{"formula": "monoclinic NiC4O4·6H2O", "sg": "P2_1/c", "xc": "r²SCAN+U+rVV10", "electron mass (along b) [m_e]": 2.4, "electron mass (at 2° from the normal to the ab plane) [m_e]": 2.7, "electron mass (at 2° from a) [m_e]": 17}
{"formula": "monoclinic lithium thorium telluride (Li2ThTe3)", "sg": "C2/m", "xc": "r²SCAN+rVV10", "electron mass (at 2° from [101]) [m_e]": 0.43, "electron mass (along b) [m_e]": 0.49, "electron mass (at 3° from [10−1]) [m_e]": 1.3}
{"formula": "NbBr3F6", "sg": "P-1", "xc": "r²SCAN+rVV10", "electron mass (at 11° from [111]) [m_e]": 2.4, "electron mass (at 10° from [11−1]) [m_e]": 4.2, "electron mass (at 10° from [1−10]) [m_e]": 17}
{"formula": "monoclinic rubidium erbium scandium selenide (Rb3ErSc2Se6)", "sg": "C2/m", "xc": "r²SCAN+rVV10", "electron mass (along b) [m_e]": 0.57, "electron mass (at 2° from a) [m_e]": 0.58, "electron mass (at 2° from the normal to the ab plane) [m_e]": 0.94}
{"formula": "tetragonal MoCrO4F", "sg": "P4/nmm", "xc": "r²SCAN+U", "electron mass (in the ab plane) [m_e]": 3.8, "electron mass (along c) [m_e]": 1.2}
{"formula": "rhombohedral strontium lanthanum hafnium oxide (SrLa2HfO6)", "sg": "R3", "xc": "DFT-r2SCAN", "electron mass (in the ab plane) [m_e]": 0.88, "electron mass (along c) [m_e]": 0.49}
{"formula": "orthorhombic lanthanum chromium telluride (LaCrTe3)", "sg": "Pnma", "xc": "r²SCAN+rVV10", "electron mass (along b) [m_e]": 1.0, "electron mass (along c) [m_e]": 2.4, "electron mass (along a) [m_e]": 3.2}
{"formula": "Ba2MnCrO6", "sg": "C2/m", "xc": "r²SCAN+U", "electron mass (at 18° from c) [m_e]": 4.0, "electron mass (along b) [m_e]": 4.4, "electron mass (at 18° from the normal to the bc plane) [m_e]": 7.2}
{"formula": "orthorhombic AmCm3V4O16", "sg": "C222", "xc": "DFT-r2SCAN", "electron mass (along a) [m_e]": 22}
{"formula": "triclinic indium uranium tin chloride (In2USnCl8)", "sg": "P-1", "xc": "r²SCAN+rVV10", "electron mass (at 5° from c) [m_e]": 17, "electron mass (at 14° from [1−10]) [m_e]": 46}
{"formula": "trigonal TaFe3Ra3Si2O14", "sg": "P321", "xc": "r²SCAN+U", "electron mass (in the ab plane) [m_e]": 18, "electron mass (along c) [m_e]": 8.2}
{"formula": "rhombohedral strontium thorium plutonium nitride (Sr4Th3PuN8)", "sg": "R-3m", "xc": "DFT-r2SCAN", "electron mass (in the ab plane) [m_e]": 7.5, "electron mass (along c) [m_e]": 11}
{"formula": "triclinic USeBr", "sg": "P-1", "xc": "r²SCAN+rVV10", "electron mass (at 11° from [1−10]) [m_e]": 1.2, "electron mass (at 16° from [111]) [m_e]": 2.0, "electron mass (at 27° from [11−1]) [m_e]": 2.7}
{"formula": "monoclinic thallium protactinium bromide (Tl2PaBr6)", "sg": "P2_1/c", "xc": "r²SCAN+rVV10", "electron mass (at 3° from the normal to the ab plane) [m_e]": 15, "electron mass (along b) [m_e]": 16, "electron mass (at 3° from a) [m_e]": 19}
{"formula": "orthorhombic sodium manganese chloride (Na2MnCl4)", "sg": "Pbam", "xc": "r²SCAN+U", "electron mass (along c) [m_e]": 0.86, "electron mass (along a) [m_e]": 46}
{"formula": "monoclinic sodium tin selenide (Na2SnSe3)", "sg": "P2_1/c", "xc": "r²SCAN+rVV10", "electron mass (along b) [m_e]": 0.33, "electron mass (at 14° from the normal to the bc plane) [m_e]": 0.34, "electron mass (at 14° from c) [m_e]": 0.40}